Task: estimate the r²SCAN+rVV10 result for Er$_{2}$Te$_{5}$O$_{13}$ (P-1, No. 2) (remark: 4f levels left out).
Answer: E$_{hull}$ 5 meV atom⁻¹, density ρ 6.63 g cm⁻³ and formation energy E$_{f}$ calculated with spin–orbit coupling (SOC) -1.921 eV per atom

Task: estimate the r²SCAN result for Ru$_{2}$MnV$_{5}$ (I4/mmm, No. 139).
Answer: unscreened Drude plasma energy 4.39 eV, smallest principal Drude plasma energy ħω_p 3.94 eV, ħω of the lowest plasmon 10.76 eV, total solar absorptance of an opaque surface 37 %, T$_{vis}$ of a 10 nm film 10 % and width of the hyperbolic frequency range 0.00 eV

Task: estimate the r²SCAN result for CuNiAs$_{2}$ (P-3m1, No. 164).
Answer: arsenic 4p occupation number per atom 3.6 and As 4p-band center vs. E$_{F}$ (occupied states) -4.04 eV

Q: What does r²SCAN give for In$_{2}$S$_{3}$ (R-3, No. 148)?
A: The VB1–VB2 splitting is 0.10 eV.

Task: estimate the r²SCAN + spin-orbit coupling result for HfBiBaNaO$_{6}$ (F-43m, No. 216).
Answer: r²SCAN energy gap with spin-orbit interaction 2.09 eV

Q: What does r²SCAN give for PtPdScY (F-43m, No. 216)?
A: The color coordinate L* is 76, the a* is -1, the CIELAB yellow-blue coordinate b* is 20 and the chroma C* is 20.

Task: estimate the r²SCAN result for Tb2Ni2In (Cmmm).
Answer: electronic density of states at the Fermi level N(E$_{F}$) 0.53 per eV per atom

Task: estimate the r²SCAN+rVV10 result for Cs$_{4}$H$_{2}$ClF (Imma, No. 74).
Answer: cesium 5p occupation number per atom 6.0, DOS-weighted average of E − E$_{VBM}$ over occupied Cs 5p states -8.10 eV, hydrogen 1s occupation number per atom 1.6, DOS-weighted average of E − E$_{VBM}$ over occupied H 1s states -0.24 eV, chlorine 3p occupation number per atom 5.8 and DOS-weighted average of E − E$_{VBM}$ over occupied Cl 3p states -2.75 eV

Q: What does r²SCAN give for Mn$_{3}$Gd$_{2}$Sb$_{4}$S$_{12}$ (P-1, No. 2)?
A: The DOS-weighted average of E − E$_{VBM}$ over occupied Sb 5s states is -8.47 eV, the antimony 5p occupation number per atom is 2.3, the sulfur 3p occupation number per atom is 4.8 and the DOS-weighted average of E − E$_{VBM}$ over occupied S 3p states is -3.12 eV.

Task: estimate the r²SCAN+U+rVV10 result for Ti$_{2}$LiBr$_{8}$ (C2/m, No. 12).
Answer: mean atomic volume 31.8 A^3/atom

Q: What does r²SCAN give for Ir$_{6}$RuNi (P4/mmm, No. 123)?
A: The theoretical bandgap is 0.00 eV.

Task: estimate the r²SCAN result for Al$_{5}$TaTi$_{6}$ (Cmmm, No. 65).
Answer: bare plasma frequency ω$_{pl}$ 2.07 eV, Fermi velocity v$_{F}$ (rms) 1.85 ×10⁵ m/s, product of resistivity and mean free path 22.5 ×10⁻¹⁶ Ω m², minimum plasma frequency 1.95 eV, maximum plasma energy ħω_p 2.13 eV and electrical resistivity times electron mean free path (ρ·λ) for transport along the best axis 21.1 ×10⁻¹⁶ Ω m²